First-principles data

compound; space group; case; functional; remark; result
sigma-9 (114)[1-10] symmetric tilt grain boundary in bcc Mo containing Ta; -; one solute atom per 0.84 nm²; GGA-PBEsol; only its sign in r2SCAN was checked against measurements; free-surface minus interface segregation energy per solute atom (Rice-Wang, negative = embrittling), with the solute at its as-cleaved surface site 0.48 eV
a-HfO2 with a surface OH coverage of 6.7 per nm²; -; inhibitor layer of 3-hexyne (bound by hexyne + H* → C6H11*), 1.19 nm² cell; ωB97M-V//r2SCAN+rVV10; "r2SCAN+rVV10 missed its lab check on layers' densities and losses; one patch of a glass that a learned potential made; this layer may not form"; "reaction energy per added molecule from 0 to 0.8 per nm² -1.80 eV; reaction energy per added molecule from 0.8 to 1.7 per nm² -1.70 eV; reaction energy per added molecule from 1.7 to 2.5 per nm² -1.71 eV; reaction energy per added molecule from 2.5 to 3.3 per nm² -1.29 eV"
a-Al2O3 with a surface OH coverage of 7.2 per nm²; -; "reaction MoCl5 → MoCl4* + Cl* at a full inhibitor layer of acetic acid (bound by AcOH + OH* → C2H3O2* + H2O; 5.4 per nm²), less one molecule per cell,, 1.11 nm² cell"; r2SCAN+rVV10; "not checked against measurements; one patch of a glass that a learned potential made; the reference layer relaxed to a lower form; the slab has a lower form"; energy change of reaction from isolated reactants to adsorbed products 1.33 eV
Hf(NEtMe)4 adsorbed on a free monolayer of MoS2; -; coverage 0.72 per nm², intact; rev-vdW-DF2//r2SCAN+rVV10; not checked against measurements; binding energy to the surface (negative if bound) -0.84 eV
adsorbate-free W(110) surface; -; ordered monolayer of the phosphonic acid C12H24F3O3P (R-PO(OH)2 → RPO3H* + ½ H2, R = 12,12,12-trifluorododecyl), 4.72 molecules per nm², 1 per cell; rev-vdW-DF2; -; "n(gauche) for the tail bonds 0 per cell; number of adsorbate–surface bonds averaged over the molecules 3 per molecule; average length of the bonds between the molecule's oxygen and surface tungsten 2.27 Å"
P substituting for Si at the (113) twin boundary in C54 TiSi2; -; substituting for Si 1.6 Å from the boundary plane, one solute atom per 0.72 nm², with a the shortest axis and c the longest; r²SCAN; not checked against measurements; E_seg vs. substitutional solute in bulk TiSi2 (E_seg < 0: segregation favored) -0.02 eV
diamond cubic Si; Fd-3m; interstitial Re, charge 0, spin 1/2, about D2 symmetry, nucleus: Si with 4 Si at 2.36 Å, 6.08 Å from the atom with the most spin, mean of 8 alike; r2SCAN on HSE06 geometries; sensitive to the k-mesh; site spin magnetisation (Voronoi-cell integration) 0.005 electrons
aluminum nitride AlN; -; Ni(Al), neutral, 3 unpaired electrons; HSE; -; "shortest Ni–N distance around Ni (×3) 1.93 Å; Ni–N bond-stretching stiffness for each of the 3 N atoms closest to Ni 7.1 eV/Å²; 4th shortest Ni–N interatomic distance 1.95 Å; k_stretch(Ni–N) for the 4th nearest N 6.4 eV/Å²"
Mo_3 on the (101) surface of α-cristobalite SiO2 bearing 4.9 Cl atoms per nm²; -; lowest form found, unreacted with the surface; r2SCAN+rVV10; "this method missed its lab check; rests on an intact structure that is metastable against reacting with the surface"; "energy released per atom when isolated adatoms aggregate into the cluster (positive if exothermic) 1.42 eV; energy required to detach a single atom from the cluster onto the bare surface as an isolated adatom 1.73 eV; formation energy per atom with respect to bulk metal 4.33 eV; cluster binding energy per atom with respect to atoms in vacuum (> 0 if bound) 1.66 eV"
a-Ta2O5 with a surface OH coverage of 4.7 per nm²; -; "reaction O-[C4H12NSi]* + Hf(NMe2)4 → O-Hf(NMe2)3* + [C4H12NSi]NMe2 (Hf(NMe2)4 = tetrakis(dimethylamido)hafnium) at a full inhibitor layer of bis(dimethylamino)dimethylsilane (bound by SiMe2(NMe2)2 + H* → SiC4H12N* + C2H7N; 3.1 per nm²), less one molecule per cell,, 1.27 nm² cell"; HSE06-D3(BJ)//r2SCAN+rVV10; "not checked against measurements; from a constrained structure, not a true saddle; one patch of a glass that a learned potential made; other bonds change too; the slab has a lower form; the true top may be higher"; "ETS − E(separated reactants) 0.60 eV; ETS − EIS, with the adsorbed state as initial state (IS) 1.56 eV"
intermetallic Al3Hf; I4/mmm; D022 structure; GGA-PBEsol; not checked against measurements; "Schottky formation energy per f.u. (isolated vacancies) 8.69 eV; formation energy of a well-separated antisite pair 2.99 eV; EFP(Al) for a non-interacting vacancy and interstitial 3.31 eV; EFP(Hf) for a non-interacting vacancy and interstitial 5.81 eV"
perovskite SrZrO3 with 2 Ba for Sr in 8 formula units; -; one quasi-random cell, stress-free, space group P21/m, pseudocubic axes a ≤ b ≤ c, single domain at 0 K and fixed strain; DFT-LDA; the same calculation in r2SCAN+rVV10 missed its lab check; "average static dielectric constant 36.6; zero-frequency relative permittivity along a 38.3; b-axis static k value 38.8; static dielectric constant along c 32.8"
sinoite (Si2N2O); -; V(N), charge 0, spin 1/2, about C1 symmetry; PBEsol on HSE06 geometries; "a lower, rearranged state exists; the state is in doubt"; "sum of N atomic spin populations 0.20 electrons; sum of O atomic spin populations 0.10 electrons; sum of Si atomic spin populations 0.70 electrons"
1,3-dimethylimidazol-2-ylidene adsorbed on bare θ-TaN(0001), ending in Ta; -; coverage 1.12 per nm², intact; r2SCAN+rVV10; "this method missed its lab check; the surface is metastable, as it has a lower form"; binding energy to the surface (negative if bound) -5.22 eV
isolated system of one neutral magnesium atom and one neutral rhodium atom; -; lowest electronic state found, the interaction energy over the bare nuclei's repulsion; scalar-relativistic r2SCAN; not checked against measurements; "ratio of the interatomic potential to the unscreened nuclear Coulomb repulsion at 1.1 Å 0.00800; ratio of the interatomic potential to the unscreened nuclear Coulomb repulsion at 1.2 Å 0.00548; ratio of the interatomic potential to the unscreened nuclear Coulomb repulsion at 1.3 Å 0.00372; ratio of the interatomic potential to the unscreened nuclear Coulomb repulsion at 1.4 Å 0.00252; ratio of the interatomic potential to the unscreened nuclear Coulomb repulsion at 1.5 Å 0.00170; ratio of the interatomic potential to the unscreened nuclear Coulomb repulsion at 1.6 Å 0.00107"
the reaction Ru(acac)2(CO)2* + O* → Ru(acac)2(CO)* + CO2* on Ru(10-15); -; acac: acetylacetonate; rev-vdW-DF2; this method puts whole depositions too far uphill; ΔE of reaction with adsorbates at infinite separation -1.52 eV